- BaTaSe$_{3}$(10$\bar{1}$0) (No. 194), 12.3 Å film: DFT (r2SCAN) work function Φ 3.15 eV
- Zr6C3O2 (C2/m), (110) surface, 4.7 Å film: hybrid DFT (HSE06) work function Φ 3.27 eV
- MnRh6Al5 (Cmmm), (010) surface, 6.3 Å film: HSE12s work function Φ 4.71 eV
- SiP$_{2}$, S$_{P}$ center (site 2 of 4) in a sheet, 1 in 32: DFT (PBEsol) (remark: doubtful) work function Φ 4.28 eV
- TiCoGe(100) (No. 62), 9.2 Å film: DFT-LDA work function Φ 3.04 eV
- BaPtGe(001) (No. 198), 6.7 Å film: DFT (r2SCAN) work function Φ 2.90 eV
- CaLa2Pd (Pnma), (100) surface, 11.1 Å film: DFT (PBEsol) work function Φ 2.80 eV
- TiTa4Mo5 (P4/mmm), (110) surface, 6.8 Å film: DFT (PBEsol) work function Φ 4.76 eV
- SrAgIn$_{2}$(11$\bar{2}$0) (No. 166), 4.7 Å film: optPBE-vdW work function Φ 3.85 eV
- LaCuIn$_{2}$(110) (No. 63), 8.3 Å film: r2SCAN+SOC work function Φ 4.11 eV
- NiSe$_{2}$ (No. 164), sheet, 3 layers: HSE06+D3(BJ) (remark: doubtful: this k-mesh is coarse for a metal) work function Φ 5.08 eV
- Pd$_{4}$SiP(110) (No. 141), 8.0 Å film: DFT (r2SCAN) work function Φ 4.86 eV
- YB$_{6}$(110) (No. 221), 11.5 Å film: r2SCAN+SOC work function Φ 5.18 eV; vs measured: YB6 (Pm-3m): work function 2.22 eV (thermionic emission)
- Au$_{5}$Cu(010) (No. 38), 5.7 Å film: DFT (r2SCAN) work function Φ 5.20 eV
- Hf2Se, (0001) film, about 12 Å thick, with Zr for the outermost Hf: r2SCAN+SOC work function Φ 4.17 eV
- Ti6AuAs2 (P-62m), (10-10) surface, 12.1 Å film: DFT (PBEsol) work function Φ 4.05 eV
- MnCo3Ga4 (P4/mmm), (110) surface, 7.9 Å film: hybrid DFT (HSE06) (remark: doubtful) work function Φ 4.25 eV
- InGaAsSb(110) (No. 99), 8.1 Å film: DFT-LDA work function Φ 4.28 eV
- CaPdPtGe$_{2}$(100) (No. 119), 6.4 Å film: DFT (PBEsol) work function Φ 4.00 eV
- MnCoNi$_{2}$(100) (No. 139), 3.5 Å film: DFT (PBEsol) work function Φ 4.54 eV
- Ru$_{2}$CuAl$_{3}$(010) (No. 65), 12.5 Å film: vdW-DF-cx work function Φ 4.70 eV
- Hf3TiP4, (11-20) film, about 7 Å thick, with As for the outermost P: DFT (PBEsol) work function Φ 4.20 eV
- La2IrPd (P4/mmm), (110) surface, 5.0 Å film: DFT (PBEsol) work function Φ 2.61 eV
- TiV$_{3}$(100) (No. 129), 8.9 Å film: MS-B86bl work function Φ 3.41 eV
- NbRu$_{3}$Ni$_{2}$Al$_{4}$(010) (No. 38), 8.4 Å film: HISS work function Φ 4.93 eV
- Ti$_{2}$NbIn(110) (No. 225), 4.6 Å film: MS-PBEl work function Φ 4.19 eV
- BeOsSi(100) (No. 107), 8.9 Å film: DFT (PBEsol) work function Φ 4.59 eV
- Hf2ZrRhAu2Al3 (Amm2), (010) surface, 5.8 Å film: r2SCAN+SOC work function Φ 3.57 eV
- ordered Ta$_{0.5}$Nb$_{0.5}$Mo(110) (No. 123), 6.8 Å film: hybrid DFT (HSE06) work function Φ 4.73 eV
- CsPtF$_{6}$, (11-20) film, about 8 Å thick (on the ordered crystal's own axes), with Br for the outermost F: hybrid DFT (HSE06) work function Φ 6.70 eV
- TiNb(110) (No. 123), 9.7 Å film: r2SCAN+SOC work function Φ 4.67 eV
- MgZnGa(11$\bar{2}$0) (No. 187), 13.0 Å film: DFT (PBEsol) work function Φ 4.20 eV